{"compound": "YNi3Al2", "space_group": "P6/mmm, #191", "method": "r²SCAN", "closest Ni–Al contact distance [Å]": 2.42, "shortest Ni–Ni distance [Å]": 2.47, "closest Y–Ni contact distance [Å]": 2.76, "closest Y–Al contact distance [Å]": 3.04}
{"compound": "Cs2SeI4", "space_group": "I4/mmm, #139", "method": "r2SCAN+rVV10", "closest Se–I contact distance [Å]": 2.83, "closest Cs–I contact distance [Å]": 3.88}
{"compound": "CaScMg6", "space_group": "P4/mmm", "method": "r²SCAN", "shortest Mg–Mg distance [Å]": 3.20, "closest Sc–Mg contact distance [Å]": 3.20, "closest Ca–Mg contact distance [Å]": 3.27}
{"compound": "Cs8At3Br4", "space_group": "C2/m, #12", "method": "r2SCAN+rVV10", "closest Cs–Br contact distance [Å]": 3.64, "closest Cs–At contact distance [Å]": 3.77}
{"compound": "Ti3Ru5P4", "space_group": "Pm, #6", "method": "r²SCAN", "closest Ru–P contact distance [Å]": 2.29, "closest Ti–P contact distance [Å]": 2.55}
{"compound": "C8H10N2", "space_group": "P21/c", "method": "r2SCAN+rVV10", "closest C–H contact distance [Å]": 1.09, "closest C–N contact distance [Å]": 1.16}
{"compound": "Ba3SnN", "space_group": "P6_3/mmc, #194", "method": "r2SCAN+rVV10", "closest Ba–N contact distance [Å]": 2.68, "closest Ba–Sn contact distance [Å]": 3.82}
{"compound": "YPt3Ga4", "space_group": "P4/mmm, #123", "method": "r²SCAN", "closest Pt–Ga contact distance [Å]": 2.54, "closest Y–Pt contact distance [Å]": 3.17}
{"compound": "CoPdTe4", "space_group": "P2/m, #10", "method": "r2SCAN+rVV10", "closest Co–Te contact distance [Å]": 2.53, "closest Pd–Te contact distance [Å]": 2.68}
{"compound": "LaYMg4", "space_group": "F-43m, #216", "method": "r²SCAN", "shortest Mg–Mg distance [Å]": 3.06, "closest Y–Mg contact distance [Å]": 3.59, "closest La–Mg contact distance [Å]": 3.60}
{"compound": "Rb3Th2PuSe6", "space_group": "C2/m", "method": "r2SCAN+rVV10", "closest Th–Se contact distance [Å]": 2.96, "closest Pu–Se contact distance [Å]": 3.00, "closest Rb–Se contact distance [Å]": 3.38}
{"compound": "Cs2SnGeBr6", "space_group": "Fm-3m, #225", "method": "r2SCAN+rVV10", "closest Ge–Br contact distance [Å]": 2.75, "closest Sn–Br contact distance [Å]": 2.88, "closest Cs–Br contact distance [Å]": 3.98}
{"compound": "CdCr2Se3S", "space_group": "Imm2", "method": "r²SCAN", "closest Cr–S contact distance [Å]": 2.45, "closest Cd–S contact distance [Å]": 2.54, "closest Cr–Se contact distance [Å]": 2.54, "closest Cd–Se contact distance [Å]": 2.58}
{"compound": "Ba2SnSbS5", "space_group": "Cmc2_1, #36", "method": "r2SCAN+rVV10", "closest Sb–S contact distance [Å]": 2.44, "closest Sn–S contact distance [Å]": 2.45, "closest Ba–S contact distance [Å]": 3.12}
{"compound": "Rb4CuZn3F12", "space_group": "I4/mmm", "method": "r2SCAN+U", "closest Cu–F contact distance [Å]": 1.92, "closest Zn–F contact distance [Å]": 2.01, "closest Rb–F contact distance [Å]": 2.90}
{"compound": "CsKPtP2", "space_group": "Cmcm, #63", "method": "r2SCAN+rVV10", "shortest P–P distance [Å]": 2.18, "closest Pt–P contact distance [Å]": 2.40, "closest K–Pt contact distance [Å]": 3.20, "closest Cs–P contact distance [Å]": 3.60}
{"compound": "LaSe2F", "space_group": "P-1, #2", "method": "r²SCAN", "closest La–F contact distance [Å]": 2.39, "shortest Se–Se distance [Å]": 2.40}
{"compound": "MoOs3", "space_group": "P63/mmc", "method": "r²SCAN", "closest Mo–Os contact distance [Å]": 2.70, "shortest Os–Os distance [Å]": 2.70}
{"compound": "K3Ag2NiCl8", "space_group": "P-3m1, #164", "method": "r2SCAN+U+rVV10", "closest Ni–Cl contact distance [Å]": 2.36, "closest Ag–Cl contact distance [Å]": 2.37, "closest K–Cl contact distance [Å]": 2.94}
{"compound": "Li2Tl2IrO6", "space_group": "C2/m, #12", "method": "r²SCAN", "closest Ir–O contact distance [Å]": 1.96, "closest Li–O contact distance [Å]": 2.00, "closest Tl–O contact distance [Å]": 2.34}
{"compound": "AcCdBiO", "space_group": "P4/nmm, #129", "method": "r2SCAN+rVV10", "closest Ac–O contact distance [Å]": 2.52, "closest Cd–Bi contact distance [Å]": 2.97}
{"compound": "Ba5RhBi2", "space_group": "Pbam, #55", "method": "r2SCAN+rVV10", "closest Ba–Rh contact distance [Å]": 2.95, "closest Ba–Bi contact distance [Å]": 3.54}
{"compound": "VNi14Sn", "space_group": "P4/mmm, #123", "method": "r²SCAN", "shortest Ni–Ni distance [Å]": 2.43, "closest Ni–Sn contact distance [Å]": 2.52, "closest V–Ni contact distance [Å]": 2.52}
{"compound": "PdAgZn2", "space_group": "Fm-3m", "method": "r²SCAN", "closest Ag–Zn contact distance [Å]": 2.67, "closest Pd–Zn contact distance [Å]": 2.67}
{"compound": "Sc2Ti3Ge4", "space_group": "P21/c", "method": "r²SCAN", "closest Ti–Ge contact distance [Å]": 2.55, "closest Sc–Ge contact distance [Å]": 2.74}
{"compound": "CaPd4In6", "space_group": "I-42m", "method": "r²SCAN", "closest Pd–In contact distance [Å]": 2.64, "closest Ca–Pd contact distance [Å]": 3.28}
{"compound": "Sc2InGa", "space_group": "P4/mmm, #123", "method": "r²SCAN", "closest Sc–Ga contact distance [Å]": 2.93, "shortest In–In distance [Å]": 3.13}
{"compound": "LiMgVF6", "space_group": "P4_2nm, #102", "method": "r2SCAN+U", "closest V–F contact distance [Å]": 1.93, "closest Mg–F contact distance [Å]": 1.97, "closest Li–F contact distance [Å]": 2.00}
{"compound": "Ta6MnFe", "space_group": "I4/mmm, #139", "method": "r²SCAN", "closest Ta–Fe contact distance [Å]": 2.68, "closest Ta–Mn contact distance [Å]": 2.68, "shortest Ta–Ta distance [Å]": 2.85}
{"compound": "Ca2HfZrSb4", "space_group": "P2/m, #10", "method": "r2SCAN+rVV10", "closest Hf–Sb contact distance [Å]": 2.92, "closest Zr–Sb contact distance [Å]": 2.94, "closest Ca–Sb contact distance [Å]": 3.13}
{"compound": "CaCoSi2", "space_group": "Cmcm, #63", "method": "r²SCAN", "closest Co–Si contact distance [Å]": 2.31, "closest Ca–Co contact distance [Å]": 2.89}
{"compound": "Ni4ZnSn", "space_group": "C2/m, #12", "method": "r²SCAN", "shortest Ni–Ni distance [Å]": 2.48, "closest Ni–Zn contact distance [Å]": 2.53, "closest Ni–Sn contact distance [Å]": 2.60}